Calculated properties

Calculations on Bi substituting for Se in 2H-MoSe₂ with r2SCAN+rVV10 with HSE06 band edges (remark: such peaks were too low in GaN; this method missed its lab check on levels) yield a photoluminescence peak energy for radiative recombination of a conduction-band electron with the defect in charge state 0 of 1.02 eV.

Calculations on an interstitial B atom in ordered ZnSe₀.₂₅S₀.₇₅ (P-43m) (atomically ordered alloy) with r2SCAN with HSE06 band edges (remark: a lower state may be missing; an unsure finite-size correction; such peaks were too low in GaN) yield a PL peak position for radiative hole capture by the +2 charge state of 0.81 eV.

With r2SCAN with HSE06 band edges, we obtain for Ge substituting for Zr in PbZrO₃ (Pbam) (remark: the carriers may be the host's own; a charge may not be stable; such peaks were too low in GaN) a photoluminescence peak energy for radiative recombination of a conduction-band electron with the defect in charge state +4 of 2.19 eV.

Calculations on Pb substituting for B in Al₇BN₈ (Cm) (atomically ordered alloy) with r2SCAN with HSE06 band edges (remark: a charge may not be stable; such peaks were too low in GaN; this method missed its lab check on levels) yield a PL peak position for radiative hole capture by the 0 charge state of 2.01 eV.

With r2SCAN with HSE06 band edges, we obtain for an interstitial Ag atom in ordered Hf₀.₅Zr₀.₅O₂ (P-1) (atomically ordered alloy) (remark: a lower state may be missing; the carriers may be the host's own; such peaks were too low in GaN) a photoluminescence peak energy for radiative recombination of a conduction-band electron with the defect in charge state +2 of 2.45 eV.

With r2SCAN with HSE06 band edges, we obtain for Ni substituting for In in ordered In₀.₂₅Al₀.₇₅As (P-43m) (atomically ordered alloy) (remark: such peaks were too low in GaN; this method missed its lab check on levels) a photoluminescence peak energy for radiative recombination of a conduction-band electron with the defect in charge state 0 of 1.14 eV.

Calculations on Cu on Ta's site in ferroelectric LiTaO3 (R3c) with r2SCAN with HSE06 band edges (remark: such peaks were too low in GaN; this method missed its lab check on levels) yield a PL peak position for radiative hole capture by the -3 charge state of 1.92 eV.

Calculations on W substituting for Al in ordered Ga₀.₇₅Al₀.₂₅P (P-43m) (atomically ordered alloy) with r2SCAN with HSE06 band edges (remark: such peaks were too low in GaN) yield a PL peak position for radiative hole capture by the 0 charge state of 1.10 eV.

Calculations on Bi substituting for Mg in MgAl₂O₄ spinel with r2SCAN with HSE06 band edges (remark: such peaks were too low in GaN) yield a photoluminescence peak energy for radiative recombination of a conduction-band electron with the defect in charge state +2 of 4.64 eV.

With r2SCAN with HSE06 band edges, we obtain for an interstitial Si atom in rhombohedral perovskite LaAlO₃ (remark: a lower state may be missing; an unsure finite-size correction; a charge may not be stable; such peaks were too low in GaN) a PL peak position for radiative hole capture by the +3 charge state of 1.18 eV.

Calculations on an interstitial Ag atom in wurtzite BeO (P6₃mc) with r2SCAN with HSE06 band edges (remark: a lower state may be missing; the guest may have taken a host atom's site; the carriers may be the host's own; such peaks were too low in GaN) yield a PL peak position for radiative hole capture by the 0 charge state of 5.34 eV.

Calculations on an interstitial K atom in B₄C (Cm) with r2SCAN with HSE06 band edges (remark: a lower state may be missing; the carriers may be the host's own; such peaks were too low in GaN) yield a PL peak position for radiative hole capture by the 0 charge state of 2.26 eV.

With r2SCAN+rVV10 with HSE06 band edges, we obtain for Ta on Al's site in Al4Sb3As (P-43m) (an ordered alloy) (remark: such peaks were too low in GaN) a photoluminescence peak energy for radiative recombination of a conduction-band electron with the defect in charge state +1 of 0.79 eV.

With r2SCAN with HSE06 band edges, we obtain for an interstitial Mo atom in luzonite Ga₀.₇₅Al₀.₂₅As (atomically ordered alloy) (remark: a lower state may be missing; such peaks were too low in GaN) a photoluminescence peak energy for radiative recombination of a conduction-band electron with the defect in charge state +1 of 0.72 eV.

Calculations on Ir substituting for Ti in rhombohedral BaTiO₃ with r2SCAN with HSE06 band edges (remark: a charge may not be stable; such peaks were too low in GaN) yield a photoluminescence peak energy for radiative recombination of a conduction-band electron with the defect in charge state 0 of 1.34 eV.

Calculations on Ba substituting for Zn in ordered Mg₀.₅Zn₀.₅Se (P-4m2) (atomically ordered alloy) with r2SCAN+rVV10 with HSE06 band edges + a polaron self-interaction correction (remark: such peaks were too low in GaN) yield a photoluminescence peak energy for radiative recombination of a conduction-band electron with the defect in charge state +1 of 2.22 eV.

With r2SCAN+rVV10 with HSE06 band edges, we obtain for an interstitial Ti atom in B1 PbSe (remark: a lower state may be missing; a charge may not be stable; such peaks were too low in GaN; this method missed its lab check on levels) a PL peak position for radiative hole capture by the +3 charge state of 0.30 eV.

Calculations on Re substituting for Al in ordered AlSb₀.₁₂₅As₀.₈₇₅ (F-43m) (site 16e of an ordered alloy, neighbours 3×As and 1×Sb, ⟨d⟩ = 2.49 Å) with r2SCAN with HSE06 band edges (remark: such peaks were too low in GaN) yield a photoluminescence peak energy for radiative recombination of a conduction-band electron with the defect in charge state +1 of 0.79 eV.

Calculations on Bi substituting for Al in ordered Ga₀.₁₂₅Al₀.₈₇₅N (Cm) (ordered alloy, Wyckoff position 4b, coordinated by 4 N at an average distance of 1.89 Å) with r2SCAN with HSE06 band edges (remark: such peaks were too low in GaN) yield a photoluminescence peak energy for radiative recombination of a conduction-band electron with the defect in charge state +1 of 2.02 eV.

With r2SCAN with HSE06 band edges, we obtain for Nb substituting for Al in ordered Ga₀.₈₇₅Al₀.₁₂₅As (F-43m) (atomically ordered alloy) (remark: such peaks were too low in GaN) a photoluminescence peak energy for radiative recombination of a conduction-band electron with the defect in charge state +1 of 1.04 eV.

With r2SCAN with HSE06 band edges, we obtain for Ir substituting for Mg in ordered Mg₀.₅Zn₀.₅O (Pmc2₁) (atomically ordered alloy) (remark: such peaks were too low in GaN) a photoluminescence peak energy for radiative recombination of a conduction-band electron with the defect in charge state +2 of 1.17 eV.

Calculations on Ni substituting for Sc in cubic Sc₂O₃ (Ia-3) (site 8a, first coordination shell 6 × O, average site–O distance 2.12 Å) with r2SCAN with HSE06 band edges (remark: such peaks were too low in GaN; this method missed its lab check on levels) yield a photoluminescence peak energy for radiative recombination of a conduction-band electron with the defect in charge state 0 of 2.61 eV.

Calculations on interstitial Zn in GaAl3P4 (P-43m) (an ordered alloy) with r2SCAN with HSE06 band edges (remark: a lower state may be missing; the guest may have taken a host atom's site; such peaks were too low in GaN) yield a PL peak position for radiative hole capture by the 0 charge state of 0.75 eV.

With r2SCAN with HSE06 band edges, we obtain for Nb substituting for Si in Si₂CN₄ (Aea2) (remark: such peaks were too low in GaN; this method missed its lab check on levels) a photoluminescence peak energy for radiative recombination of a conduction-band electron with the defect in charge state +1 of 2.25 eV.